Li3CuNi3O8 (R-3m, rhombohedral) by PBE (remark: doubtful) → magnetic moment per atom 0.26 μB/atom
CrOF, sheet by PBEsol → magnetic moment per atom 1.00 μB/atom
ErAs (Fm-3m, cubic) by WC → magnetic moment per atom 1.37 μB/atom
Fe5Co6Pt2Cu (P4mm, tetragonal) by optB88-vdW → magnetic moment per atom 1.73 μB/atom
Ni6MnO8 (R-3m, rhombohedral) by PW91 → magnetic moment per atom 0.20 μB/atom
Ni7Pd (Fm-3m, cubic) by AM05 → magnetic moment per atom 0.60 μB/atom
RbFe2S3 (Cmcm, orthorhombic), -0.8% uniaxial strain along [100] by PBE → magnetic moment per atom 0.15 μB/atom
Fe2PtNi (P2/m, monoclinic), +3% uniaxial strain along [010], other dimensions held by LDA → magnetic moment per atom 1.59 μB/atom
VSe (P63/mmc, hexagonal), on the lattice of NiSe by PBEsol → magnetic moment per atom 0.57 μB/atom
Na2MnCoAs2 (P-4m2, tetragonal), -1.6% biaxial strain in the (110) plane by WC (remark: doubtful) → magnetic moment per atom 0.26 μB/atom
Fe2CoPd (P2/m, monoclinic) by PBEsol → magnetic moment per atom 1.88 μB/atom
CuMnS2 (R-3m) by LAK (remark: not the ground state) → magnetic moment per atom 1.00 μB/atom
Y2Cr2O3S3 (P-4m2, tetragonal), on the lattice of Y2Ti2O3S3 by PBE (remark: doubtful) → magnetic moment per atom 0.58 μB/atom
WMo2VSe8 (P-6m2), +1.5% biaxial strain in the (0001) plane, other dimensions held by PBE → magnetic moment per atom 0.08 μB/atom
Nb4CrCN4 (R3m) by PBE → magnetic moment per atom 0.22 μB/atom
theta-Fe3C by r2SCAN → magnetic moment per atom 1.68 μB/atom; vs observed: saturation moment per atom 1.2 μB (cementite, 291 K, average per Fe atom at 18 C)
CoPtPd (P3m1, trigonal) by PBE → magnetic moment per atom 0.85 μB/atom
CoCu (P-6m2, hexagonal) by SCAN → magnetic moment per atom 0.86 μB/atom
Fe2CoNiB2 (Cm, monoclinic) by PBE → magnetic moment per atom 0.86 μB/atom
ZrTi2CrC4 (C2/m, monoclinic), +1% biaxial strain in the (001) plane by LDA → magnetic moment per atom 0.12 μB/atom
CaCu5-type LaCo5 (P6/mmm), -0.5% uniaxial strain along [1-100] by PBEsol → magnetic moment per atom 1.14 μB/atom; vs observed: unstrained LaCo5 (CaCu5 type, P6/mmm): saturation moment per atom 1.18 μB (4.2 K)
Mn2PtNi5 (Pmmm, orthorhombic) by SCAN → magnetic moment per atom 1.35 μB/atom
Y2MnCoO6 (P-6m2), +2% biaxial strain in the (11-20) plane by HSE06 (remark: not the ground state) → magnetic moment per atom 0.60 μB/atom
LuFe6Ge3Si3 (P-6m2, hexagonal), +2.4% uniaxial strain along [0001], other dimensions held by vdW-DF-C09 → magnetic moment per atom 0.60 μB/atom